| formula | space group | functional | remark | E_mix (ref. Ti2MoAl3 and Ti2WAl3, both Cmmm) [meV per atom] |
|---|---|---|---|---|
| ordered Ti2Mo0.5W0.5Al3 | C2/m | DFT-LDA | doubtful: it includes the strain energy of another functional's geometry | 0.229 |